Calculations on CH₄ on hydroxylated monoclinic HfO₂(1̄11) with 2.3 terminal and 2.3 bridging OH per nm² (molecular adsorbate, areal density 0.76 nm⁻²) with HSE06-D3//r2SCAN+rVV10 (remark: not checked against measurements) yield an adsorption energy (negative if bound) of -0.31 eV.
With r2SCAN meta-GGA, we obtain for gallium-site gadolinium in indium gallium zinc oxide [R3m, No. 160] a Bader charge of the Gd atom in charge state 0 of 2.13 e.
With a collision-limit estimate on PBE0-D3(BJ), we obtain for the gas-phase reaction LaI3 → LaI2 + I (remark: not checked against measurements) a log10 of the upper limit to the high-pressure-limit rate constant (s⁻¹) at 200 °C of -24.6, a log10 of the upper limit to the high-pressure-limit rate constant (s⁻¹) at 300 °C of -17.3 and a log10 of the upper limit to the high-pressure-limit rate constant (s⁻¹) at 400 °C of -12.3.
With r2SCAN meta-GGA, we obtain for substitutional tantalum in diamond-cubic germanium [Fd3̄m, No. 227] a Bader charge of the Ta atom in charge state -1 of 0.99 e.
Calculations on the surface reaction H₂O(ads) + I(ads) → HI(ads) + OH(ads) on Al/Sc-terminated Al₃Sc(111) with optB88-vdW//rev-vdW-DF2 (remark: not checked against measurements) yield an energy of reaction with all species adsorbed separately of 0.59 eV.
With optB88-vdW//r2SCAN+rVV10, we obtain for the reaction SiMe3(NMe2) → SiMe3* + NMe2* (opening one of the surface's Si-O bonds; SiMe3(NMe2) = (dimethylamino)trimethylsilane) on dried amorphous SiO2, with strained, exposed Si and 1.4 free OH per nm² (1.45 nm² cell) (remark: not checked against measurements; one patch of a glass that a learned potential made; the slab has a lower form) a ΔE_rxn (separated reactants → adsorbed products) of -3.58 eV.
Calculations on wurtzite AlN with Mg on 8.33% of the cation sites and Si on 8.33% of the cation sites (stress-free, one quasi-random Al40Mg4Si4N48 cell) with r2SCAN meta-GGA yield a piezoelectrically stiffened longitudinal sound velocity along the c axis of 10.93 km/s.
Calculations on the reaction Ru(dmbd)(CO)3 → Ru(dmbd)(CO)2* + CO* (dissociative adsorption; dmbd = 2,3-dimethylbutadiene) on uncovered Ru(0001) surface (surface supercell of 1.01 nm²) with r2SCAN+rVV10 yield a transition-state interatomic distance of the Ru–C bond broken in the reaction of 2.84 Å and a minimum possible magnitude of the imaginary frequency at the saddle point of 54 cm-1.
With HSE06 on r2SCAN geometries, we obtain for a Zn atom (bonded to 4 O; 3.50 Å from the defect) at an O vacancy holding one H (charge +1; as H on metal; the missing O was bonded to 2 In and 2 Zn; nearest metals Zn at 1.8 Å, Zn at 1.9 Å, In at 2.2 Å, In at 2.6 Å and Ga at 3.4 Å) in amorphous oxide with a metal composition of In:Ga:Zn = 2:1:2 (remark: such values missed their lab check; a learned potential made the glass) a ⁶⁷Zn NQCC (C_Q) of 17.4 MHz.
With PBEsol on rescaled r2SCAN geometries (VASP), we obtain for substitutional Mg on the Ga site at the (111) intrinsic stacking fault in gallium(III) arsenide [F4̄3m, No. 216] (in the q = -1 charge state) (remark: not checked against measurements; uncertain by about 0.005 eV from the potential step across the fault) a dopant segregation energy at the site closest to the fault plane, taken from the side of the polar fault with the lower dopant energy, negative values meaning segregation is favored of -0.038 eV.
Calculations on the CNC(CH₃)NC adsorbate on Co(0001) with rev-vdW-DF2 yield a net QTAIM charge on the adsorbate of -0.90 e, an adsorption-induced work function shift Δφ for a surface area of 0.85 nm² per adsorbate of -0.48 eV and an ω_max of the adsorbate (harmonic) of 3065 cm-1.
Calculations on delta′-NbN [P63/mmc] (r2SCAN structure) with r2SCAN + SOC yield a (ρ₀λ)_a, constant mean free path of 28.6 ×10⁻¹⁶ Ω m², a ρ₀λ product along c (constant mean free path approximation) of 20.0 ×10⁻¹⁶ Ω m² and a resistivity scaling figure of merit ρλ (constant-λ approximation, from orientation-averaged σ) of 25.0 ×10⁻¹⁶ Ω m².
Calculations on the gas-phase dissociation SeI → Se + I with CCSD(T)//ωB97X-D3(BJ) (remark: not checked against measurements) yield a dissociation energy at 0 K of 1.88 eV.
With r2SCAN+rVV10, we obtain for Ge-Ti co-doped m-Hf₀.₅Zr₀.₅O₂ (P21/c), 6.25 cat% Ge and 6.25 cat% Ti (fully relaxed, single Hf₁₄Zr₁₄Ge₂Ti₂O₆₄ SQS) an effective coordination number around Ti of 5.8, an average length of bonds to Ti of 2.002 Å, an effective coordination number around O of 3.2 and an average length of bonds to O of 2.100 Å.
Calculations on the reaction O-H* + Ru(EtCp)2 → O-Ru(EtCp)* + EtCpH (Ru(EtCp)2 = bis(ethylcyclopentadienyl)ruthenium) at a full inhibitor layer of butanethiol (bound by BuSH + OH* → C4H9S* + H2O; 2.7 per nm²) on amorphous TiO2 with 4.1 OH per nm² (1.46 nm² cell) with r2SCAN+rVV10 (remark: not checked against measurements; an unconfirmed saddle; one patch of a glass that a learned potential made) yield a saddle-point energy relative to the isolated reactants of 1.57 eV, an activation energy Ea referenced to the adsorbed state of 2.41 eV and a shift of the transition-state energy by the inhibitor, inhibited less uninhibited surface, each at its best site of 1.17 eV.
With rev-vdW-DF2, we obtain for loss of one Cl atom from adsorbed SiCl₃ to the surface, forming SiCl₂* and Cl*, on Si-terminated WSi₂(112) in the tetragonal phase (remark: not checked against measurements) an energy of reaction with all species adsorbed separately of -0.40 eV.